rhombohedral Zr3MoSe6 (R-3, rhombohedral) was studied in N12, where its E_f equals -1.06 eV per atom. orthorhombic NbV2C (Cmcm, orthorhombic) was studied in WC (remark: doubtful: it includes the strain energy of another functional's geometry), where its E_f equals -0.42 eV per atom. orthorhombic CaFeIrGe2 (F222, orthorhombic) (F222 order) was studied in PBEsol (remark: doubtful: it relaxed to a cell whose proportions differ from the given one's by over 8%), where its E_f equals -0.52 eV per atom. Within PET-OMat-S (machine-learned potential), Ga5Al3Sb6As2 (Cm) is found to have an E_f of -0.20 eV per atom. Within WC, Rh4Ni2In2BC (I4/mmm) (remark: doubtful: it includes the strain energy of another functional's geometry) is found to have an E_f of -0.24 eV per atom. trigonal Hf2TaV3C4 (P-3m1, trigonal) was studied in r2SCAN, where its E_f equals -0.55 eV per atom. Within PBEsol+D3(BJ), monoclinic KMgCuTe2 (P2/c, monoclinic) (remark: doubtful: it includes the strain energy of another functional's geometry) is found to have an E_f of -0.55 eV per atom. orthorhombic AuCuS (Cmcm, orthorhombic) was studied in r2SCAN, where its E_f equals -0.16 eV per atom. Within HSE06+D3(BJ), tetragonal V5Se2 (I4/mmm, tetragonal) is found to have an E_f of -0.47 eV per atom. Within PET-OMat-S (machine-learned potential), TaNb2W3Al2 (C2) is found to have an E_f of -0.10 eV per atom. Within r²SCAN+D3(BJ), monoclinic ordered Hf0.4Zr0.6Se0.8Te1.2 (Cm, monoclinic) is found to have an E_f of -1.23 eV per atom. tetragonal MoRhCo6 (P4/mmm, tetragonal) was studied in PET-OMat-S (machine-learned potential), where its E_f equals 0.06 eV per atom. Within SevenNet-0 (machine-learned potential), trigonal WMo4Ni (P3m1, trigonal) is found to have an E_f of 0.05 eV per atom. Ti6GaSi (P-6m2) was studied in AM05 (remark: doubtful: it includes the strain energy of another functional's geometry), where its E_f equals -0.44 eV per atom. Within MACE-MPA-0 (machine-learned potential), rhombohedral Sc4RhPd2Ga (R-3m, rhombohedral) is found to have an E_f of -0.86 eV per atom. tetragonal Mg4TiAg5 (P4/mmm, tetragonal) was studied in PET-OMat-S (machine-learned potential) (remark: doubtful: it relaxed to a cell whose proportions differ from the given one's by over 8%), where its E_f equals -0.18 eV per atom. Within RPA@r²SCAN, tetragonal LiAgGaBO4 (I-4, tetragonal) is found to have an E_f of -1.94 eV per atom. Within mBEEF, monoclinic InGaAl4P2As4 (C2/m, monoclinic) (remark: doubtful: it includes the strain energy of another functional's geometry) is found to have an E_f of -0.17 eV per atom. Within r2SCAN, cubic BaCaRuGaO6 (F-43m, cubic) (remark: not the ground state) is found to have an E_f of -2.21 eV per atom. trigonal Eu2MgH6 (P-3m1, trigonal) was studied in r2SCAN, where its E_f equals -0.56 eV per atom. Within LDA, orthorhombic ordered Rb0.5K0.5NbO3 (Amm2, orthorhombic) (remark: doubtful: it includes the strain energy of another functional's geometry) is found to have an E_f of -2.86 eV per atom. trigonal CsMnVCl6 (P312, trigonal) was studied in LDA (remark: doubtful: it includes the strain energy of another functional's geometry), where its E_f equals -1.44 eV per atom. Within r2SCAN, tetragonal Pb4MgSe2Te3 (I4mm, tetragonal) is found to have an E_f of -0.64 eV per atom. Within MACE-MPA-0 (machine-learned potential), tetragonal Sb2GaP2As (I4mm, tetragonal) is found to have an E_f of 0.07 eV per atom.